DFT results

Formula	Space group	Method	Theoretical band gap with SOC [eV]
ordered CdTe0.875S0.125	P-42m	HSE06	1.25